* amorphous HfO2 surface bearing 6.7 OH groups per nm², reaction O-H* + B2H6 → O-B2H5* + H2, surface cell area 1.19 nm², p = 10 Pa: transition-state theory on optB88-vdW//r2SCAN+rVV10 (remark: r2SCAN+rVV10 missed its lab check on sticking probabilities; a lower path may exist; one patch of a glass that a learned potential made; other bonds change too) Arrhenius activation energy referenced to the adsorbed state at 250 °C 0.68 eV, log10 of the rate constant from the adsorbed state in s⁻¹ at 250 °C 4.3, log10 of the reverse rate constant in s⁻¹ at 250 °C 1.5, log10 of the fraction of impinging molecules that react at 250 °C -6.1
* clean W(110), reaction [C8H17S]* + Hf(NMe2)4 → NMe2* + [C8H17S]Hf(NMe2)3 (Hf(NMe2)4 = tetrakis(dimethylamido)hafnium) at a full inhibitor layer of 1-octanethiol (bound by OctSH → C8H17S* + ½ H2; 6.1 per nm²), less one molecule per cell,, lateral cell area: 1.48 nm²: rev-vdW-DF2//r2SCAN+rVV10 (remark: not checked against measurements; an inhibitor lifts off the surface, over an unknown barrier; from a constrained structure, not a true saddle) transition-state energy relative to the separated reactants 6.20 eV, barrier height measured from the adsorbed state 6.72 eV
* bare NiSi(010), in the setting Pnma, whose b is the shortest axis, reaction Hf(NEtMe)4 → Hf(NEtMe)3* + NEtMe* (with further changes of bonds; Hf(NEtMe)4 = tetrakis(ethylmethylamido)hafnium), 2.26 nm² cell: RPBE//r2SCAN+rVV10 (remark: r2SCAN+rVV10 missed its lab check on barriers; other bonds change too; the saddle may be that of another motion; the slab has a lower form) barrier height measured from the adsorbed state 1.01 eV, transition-state energy relative to the separated reactants 1.94 eV
* clean Cu(111), reaction Si(NCO)4 → Si(NCO)3* + NCO* at a full inhibitor layer of aniline (bound by aniline → C6H6N* + ½ H2; 5.4 per nm²), less one molecule per cell,, lateral cell area: 1.48 nm²: optB88-vdW//r2SCAN+rVV10 (remark: not checked against measurements; a higher saddle may lie on the way; a surface atom is drawn up, over an unknown barrier; an unconfirmed saddle) transition-state energy relative to the separated reactants 2.01 eV, barrier height measured from the adsorbed state 2.62 eV, ΔE_TS, inhibited minus uninhibited surface, each at its best site 1.54 eV